First-principles data

La2Rh3Cu (R-3m) by DFT-r2SCAN -> bare conduction-electron plasma energy E_p 3.68 eV, lowest plasmon energy ħω_pl 10.74 eV, localised surface plasmon Q factor (−ε_1/ε_2) for 633 nm light 0.11, fraction of incident sunlight absorbed by an opaque specimen 41 %, VLT (10 nm film) 21 %, energy width ΔE of the hyperbolic window 0.00 eV
ZrNbB₃ (Cmcm, #63) by DFT-r2SCAN -> bare conduction-electron plasma energy E_p 4.10 eV, smallest principal value of unscreened ħω_p 3.81 eV, lowest plasmon energy ħω_pl 21.77 eV, fraction of incident sunlight absorbed by an opaque specimen 44 %, VLT (10 nm film) 22 %, energy width ΔE of the hyperbolic window 0.00 eV
ScZr₂ZnN (P4/mmm, #123) by DFT-r2SCAN -> bare conduction-electron plasma energy E_p 3.84 eV, lowest plasmon energy ħω_pl 4.65 eV, width of the transparent window on the high-energy side of the plasmon 0.00 eV, fraction of incident sunlight absorbed by an opaque specimen 49 %, VLT (10 nm film) 21 %, energy width ΔE of the hyperbolic window 0.00 eV
BaMg₃In₂ (P6₃/mmc, #194) by DFT-r2SCAN -> bare conduction-electron plasma energy E_p 3.93 eV, lowest plasmon energy ħω_pl 10.11 eV, localised surface plasmon Q factor (−ε_1/ε_2) for 633 nm light 0.62, fraction of incident sunlight absorbed by an opaque specimen 37 %, VLT (10 nm film) 28 %, energy width ΔE of the hyperbolic window 0.00 eV
Au₄Sn (C2/m, #12) by DFT-r2SCAN -> bare conduction-electron plasma energy E_p 6.55 eV, smallest principal value of unscreened ħω_p 6.33 eV, localised surface plasmon Q factor (−ε_1/ε_2) for 633 nm light 1.1, fraction of incident sunlight absorbed by an opaque specimen 25 %, VLT (10 nm film) 24 %, energy width ΔE of the hyperbolic window 0.00 eV
LaAu₃Al₇ (R-3c, #167) by DFT-r2SCAN -> bare conduction-electron plasma energy E_p 3.47 eV, smallest principal value of unscreened ħω_p 2.15 eV, lowest plasmon energy ħω_pl 14.74 eV, fraction of incident sunlight absorbed by an opaque specimen 42 %, VLT (10 nm film) 15 %, energy width ΔE of the hyperbolic window 0.00 eV
Cu₅Zn (C2/m, #12) by DFT-r2SCAN -> bare conduction-electron plasma energy E_p 8.82 eV, smallest principal value of unscreened ħω_p 8.72 eV, lowest plasmon energy ħω_pl 10.50 eV, localised surface plasmon Q factor (−ε_1/ε_2) for 633 nm light 2.6, fraction of incident sunlight absorbed by an opaque specimen 17 %, VLT (10 nm film) 45 %
YNi₃Si (P4mm, #99) by DFT-r2SCAN -> bare conduction-electron plasma energy E_p 4.42 eV, smallest principal value of unscreened ħω_p 4.27 eV, lowest plasmon energy ħω_pl 15.91 eV, localised surface plasmon Q factor (−ε_1/ε_2) for 633 nm light 0.42, fraction of incident sunlight absorbed by an opaque specimen 35 %, VLT (10 nm film) 25 %
NiPdZnAl (P4mm) by DFT-r2SCAN -> bare conduction-electron plasma energy E_p 6.56 eV, smallest principal value of unscreened ħω_p 6.38 eV, lowest plasmon energy ħω_pl 16.70 eV, localised surface plasmon Q factor (−ε_1/ε_2) for 633 nm light 0.61, fraction of incident sunlight absorbed by an opaque specimen 33 %, VLT (10 nm film) 44 %
Pt₄Au (Immm, #71) by DFT-r2SCAN -> bare conduction-electron plasma energy E_p 5.69 eV, smallest principal value of unscreened ħω_p 4.33 eV, localised surface plasmon Q factor (−ε_1/ε_2) for 633 nm light 1.0, fraction of incident sunlight absorbed by an opaque specimen 22 %, VLT (10 nm film) 20 %, energy width ΔE of the hyperbolic window 0.00 eV
Y2NiIr (Amm2) by DFT-r2SCAN -> bare conduction-electron plasma energy E_p 3.85 eV, smallest principal value of unscreened ħω_p 3.04 eV, lowest plasmon energy ħω_pl 9.23 eV, localised surface plasmon Q factor (−ε_1/ε_2) for 633 nm light 0.06, fraction of incident sunlight absorbed by an opaque specimen 42 %, VLT (10 nm film) 20 %
Y₅Ni₂Te₂ (Cmcm, #63) by r2SCAN+rVV10 -> bare conduction-electron plasma energy E_p 1.69 eV, smallest principal value of unscreened ħω_p 1.35 eV, lowest plasmon energy ħω_pl 14.37 eV, fraction of incident sunlight absorbed by an opaque specimen 52 %, VLT (10 nm film) 40 %, energy width ΔE of the hyperbolic window 0.00 eV
Sc₂Ge₅ (Pmmn, #59) by DFT-r2SCAN -> bare conduction-electron plasma energy E_p 5.02 eV, smallest principal value of unscreened ħω_p 2.64 eV, lowest plasmon energy ħω_pl 16.92 eV, localised surface plasmon Q factor (−ε_1/ε_2) for 633 nm light 0.35, fraction of incident sunlight absorbed by an opaque specimen 34 %, VLT (10 nm film) 21 %
YPt₁₀Bi (Pmmm, #47) by DFT-r2SCAN -> bare conduction-electron plasma energy E_p 4.51 eV, smallest principal value of unscreened ħω_p 4.06 eV, localised surface plasmon Q factor (−ε_1/ε_2) for 633 nm light 0.29, fraction of incident sunlight absorbed by an opaque specimen 33 %, VLT (10 nm film) 19 %, energy width ΔE of the hyperbolic window 0.00 eV
TiTaMo (C2/m, #12) by DFT-r2SCAN -> bare conduction-electron plasma energy E_p 4.14 eV, smallest principal value of unscreened ħω_p 3.79 eV, lowest plasmon energy ħω_pl 10.32 eV, localised surface plasmon Q factor (−ε_1/ε_2) for 633 nm light 0.04, fraction of incident sunlight absorbed by an opaque specimen 37 %, VLT (10 nm film) 20 %
LiLa₂Ir₄Ge₃ (P-4m2, #115) by DFT-r2SCAN -> bare conduction-electron plasma energy E_p 3.26 eV, smallest principal value of unscreened ħω_p 2.88 eV, lowest plasmon energy ħω_pl 15.17 eV, fraction of incident sunlight absorbed by an opaque specimen 48 %, VLT (10 nm film) 21 %, energy width ΔE of the hyperbolic window 0.00 eV
Y₅Sn₂Ge₂ (Cmce, #64) by DFT-r2SCAN -> bare conduction-electron plasma energy E_p 2.46 eV, smallest principal value of unscreened ħω_p 1.78 eV, lowest plasmon energy ħω_pl 14.18 eV, fraction of incident sunlight absorbed by an opaque specimen 53 %, VLT (10 nm film) 35 %, energy width ΔE of the hyperbolic window 0.00 eV
Ba₂MgAu₆Si (R-3m, #166) by DFT-r2SCAN -> bare conduction-electron plasma energy E_p 3.82 eV, smallest principal value of unscreened ħω_p 1.99 eV, lowest plasmon energy ħω_pl 8.94 eV, localised surface plasmon Q factor (−ε_1/ε_2) for 633 nm light 0.50, fraction of incident sunlight absorbed by an opaque specimen 38 %, VLT (10 nm film) 37 %
Sc₄Ag₂ZnGa (R-3m, #166) by DFT-r2SCAN -> bare conduction-electron plasma energy E_p 4.04 eV, lowest plasmon energy ħω_pl 12.70 eV, fraction of incident sunlight absorbed by an opaque specimen 49 %, VLT (10 nm film) 35 %, energy width ΔE of the hyperbolic window 0.00 eV, mean imaginary part of the interband dielectric function from 800 to 2500 nm 12
ordered In₀.₂₅Ga₀.₇₅ (Fm-3m, #225) by DFT-r2SCAN -> bare conduction-electron plasma energy E_p 10.82 eV, lowest plasmon energy ħω_pl 12.71 eV, localised surface plasmon Q factor (−ε_1/ε_2) for 633 nm light 4.1, fraction of incident sunlight absorbed by an opaque specimen 7 %, VLT (10 nm film) 10 %, mean imaginary part of the interband dielectric function from 800 to 2500 nm 67
Ce₂Zn₅Pb (Cmcm, #63) by DFT-r2SCAN -> bare conduction-electron plasma energy E_p 2.40 eV, smallest principal value of unscreened ħω_p 1.41 eV, lowest plasmon energy ħω_pl 12.52 eV, localised surface plasmon Q factor (−ε_1/ε_2) for 633 nm light 0.05, fraction of incident sunlight absorbed by an opaque specimen 44 %, VLT (10 nm film) 25 %
Zr2AgGe2 (P4/mbm) by DFT-r2SCAN -> bare conduction-electron plasma energy E_p 2.59 eV, smallest principal value of unscreened ħω_p 1.90 eV, lowest plasmon energy ħω_pl 16.26 eV, fraction of incident sunlight absorbed by an opaque specimen 51 %, VLT (10 nm film) 24 %, energy width ΔE of the hyperbolic window 0.00 eV
WFe₄Al₅ (P4/mmm, #123) by DFT-r2SCAN -> bare conduction-electron plasma energy E_p 3.24 eV, smallest principal value of unscreened ħω_p 2.72 eV, lowest plasmon energy ħω_pl 18.69 eV, localised surface plasmon Q factor (−ε_1/ε_2) for 633 nm light 0.01, fraction of incident sunlight absorbed by an opaque specimen 41 %, VLT (10 nm film) 22 %
MoCrFe4 (F-43m) by DFT-r2SCAN -> bare conduction-electron plasma energy E_p 3.16 eV, lowest plasmon energy ħω_pl 9.69 eV, fraction of incident sunlight absorbed by an opaque specimen 38 %, VLT (10 nm film) 13 %, mean imaginary part of the interband dielectric function from 800 to 2500 nm 46